DFT results

At the PBEsol (partly with r2SCAN force constants) + T-matrix and Boltzmann transport level, C-site Cl in 3C-SiC (net charge +1 per defect, number density 1 x 10^20/cm^3, scattering by free charge carriers excluded) (remark: the same calculation in r2SCAN missed its lab check on dopants that give free carriers; the defect's scattering is probably a little low; may not be converged in the phonon mesh; from a small supercell, whose images affect the defect strongly) shows a lattice thermal conductivity κL at 300 K for a boundary mean free path of 20 nm of 28.2 W/(m·K), a lattice thermal conductivity κL at 300 K for a boundary mean free path of 100 nm of 59.1 W/(m·K) and a lattice thermal conductivity κL at 300 K for a boundary mean free path of 1000 nm of 103 W/(m·K).
At the r2SCAN + T-matrix and Boltzmann transport level, N-site B in AlN (q = +4, B relaxed into a vacancy–B_i-like complex, phonon–electron scattering omitted, n_def = 1 × 10^20 cm^-3, directional avg.) (remark: this method missed its lab check on dopants that give free carriers; the defect's scattering is probably a little low) shows a κL (300 K, defect IFC perturbation only) of 110 W/(m·K).
According to PBEsol (partly with r2SCAN force constants) + T-matrix and Boltzmann transport, Gd at a substitutional site in cubic C in No. 227 (net charge -1 per defect, number density 1 x 10^20/cm^3, scattering by free charge carriers excluded) (remark: the same calculation in r2SCAN missed its lab check on dopants that give free carriers; from a small supercell, whose images affect the defect strongly) has a κL (300 K, defect mass perturbation only) of 504 W/(m·K) and a κL (300 K, defect IFC perturbation only) of 484 W/(m·K).